First-principles data

We ran RPBE + dilute-defect thermodynamics on Ru2Si (Pnma) (0.2 at.% excess Ru) (remark: the same calculation in r2SCAN missed its lab check on diffusion in compounds; a lower path may exist) and found that its effective activation energy at 300 °C of diffusion by the Ru antisite-vacancy pair, formation plus migration (along a) is 4.78 eV, its effective activation energy at 300 °C of diffusion by the Si antisite-vacancy pair, formation plus migration (along a) is 4.86 eV, its effective activation energy at 300 °C of diffusion by the divacancy, formation plus migration (along a) is 4.82 eV, its effective activation energy at 300 °C of diffusion by the Ru interstitial, formation plus migration (along a) is 4.15 eV and its effective activation energy at 300 °C of diffusion by the Si interstitial, formation plus migration (along a) is 4.41 eV.